Crystal & Symmetry & System & Theory & Remark & Result \\
\hline
half-Heusler MgNiSb & - & (331) slab, no spin & DFT (r2SCAN) & - & specific surface energy 1.13 J/m^2 \\
Hf5Ge4 & Pnma & interstitial N & revTPSS & - & binding energy (BE) of one additional N atom 0.33 eV; relaxation volume of one N interstitial 8.0 Å^3; difference in total cell magnetic moment (with minus without one interstitial N atom) 0.00 μB \\
La$_8$Hf$_{15}$FeIr$_{16}$ & P$\bar{4}$m2, #115 & - & DFT (r2SCAN) & - & ΔE$_f$ -0.86 eV/atom \\
Mg$_2$ZnO$_3$ & P$\bar{3}$m1, #164 & - & DFT (r2SCAN) & - & ε$_∞$ (r2SCAN) 3.45 \\
AgMg$_2$GaTe$_4$ & I$\bar{4}$2m, #121 & - & G0W0 with the Wannier-Mott model (from r²SCAN) & with the binding by the Wannier-Mott model & theoretical optical band gap (G0W0-BSE) 2.53 eV; lowest zero-momentum exciton energy E$_X$ (G0W0/BSE) 2.53 eV \\
Mo$_{13}$O$_{33}$ & C2, #5 & - & hybrid DFT (HSE06) & - & magnetic moment per atom 0.00 μ_B/atom \\
CuGa$_3$As$_2$Se$_2$ & P$\bar{4}$m2, #115 & - & hybrid DFT (HSE06) & - & theoretical direct gap E$_g$^dir 1.04 eV \\
Pt$_2$Au & P$\bar{3}$m1, #164 & (10$\bar{1}$0) slab & RPBE & - & specific surface energy 1.08 J/m^2 \\
AgNi(CN)$_4$ & Cmcm, #63 & - & r²SCAN+rVV10 & - & ΔE$_f$ 0.53 eV/atom \\
Ni$_3$RuGe$_4$ & Pm, #6 & (111) slab, no spin & DFT (r2SCAN) & - & specific surface energy 1.52 J/m^2 \\
CaAl$_2$Si$_2$ & P$\bar{3}$m1, #164 & (20$\bar{2}$1) slab & DFT (r2SCAN) & - & work function φ 3.34 eV \\
Ba$_3$AuIn & Pnma, #62 & - & DFT (r2SCAN) & - & ρ 5.89 g/cc; decomposition energy (negative if stable) 71 meV per atom; E$_{coh}$ 2.89 eV/atom; DOS at the Fermi level 0.81 per eV per atom \\
SrIn$_2$Te$_2$Se$_2$ & Cccm, #66 & - & r²SCAN+rVV10 & - & ρ 5.31 g/cc; decomposition energy (negative if stable) 40 meV per atom; E$_{coh}$ 3.54 eV/atom \\
Mn$_9$Co$_8$CuAl$_{18}$ & C2/m, #12 & - & DFT (r2SCAN) & - & ΔE$_f$ -0.39 eV/atom \\
HfSi26C27 & F-43m & (111) surface & DFT (r2SCAN) & may be polar & specific surface energy 3.71 J/m^2 \\
CaMn(CO$_3$)$_2$ & R$\bar{3}$, #148 & - & r²SCAN+U & - & largest site-resolved magnetic moment 4.30 μB; magnetic polarization J 0.00 T; energy of the lowest non-ferromagnetic order relative to the ferromagnetic state -2 meV per magnetic atom \\
Y4In2O & I4/mmm & - & DFT (r2SCAN) & - & ρ 5.66 g/cc; decomposition energy (negative if stable) 49 meV per atom; E$_{coh}$ 4.74 eV/atom; DOS at the Fermi level 0.17 per eV per atom \\
Bi2SnTe4 & R-3m & - & the study of doping limits (r²SCAN+rVV10, against HSE06's band edges) & - & E$_{CBM}$ − E$_{pin}$ for n-type doping 0.29 eV; p-type doping limit relative to the valence band maximum 0.03 eV \\
Cu2GaBO4 & I-4 & - & DFT (r2SCAN) & - & ρ 5.78 g/cc; decomposition energy (negative if stable) 183 meV per atom; E$_{coh}$ 5.01 eV/atom \\
V6OsSi & Pm-3 & - & r²SCAN with the RPA's correction & - & mean formation energy of a set of vacancies (RPA-corrected) 2.83 eV \\
Li$_3$CuAg$_4$ & I4/mmm, #139 & - & DFT (r2SCAN) & - & average volume per atom 15.1 Å³/atom \\
Li$_9$Mg$_3$Zn$_2$ & Immm, #71 & - & r²SCAN+rVV10 & - & average volume per atom 18.5 Å³/atom \\
Bi$_2$MgO$_5$ & Pbca, #61 & - & hybrid DFT (HSE06) & - & theoretical band gap 1.80 eV \\
Ba2Zn2(PO4)2(SeO3) & P21/c & - & DFT (r2SCAN) & - & average volume per atom 14.6 Å³/atom \\